Calculated properties

We ran DFT (LDA) on B2CoFe (space group No. 26) and found that its magnetic moment is 0.3 μB/atom.
When Sb substituting for Mo in WMoS4 (space group P-6m2) (under +2% of biaxial strain in the (0001) plane, 1 in 4) is calculated with DFT-HSE06 (remark: doubtful), the net spin magnetic moment per cell is 0.500 μB and the max. atomic spin moment m_s is 0.110 μB.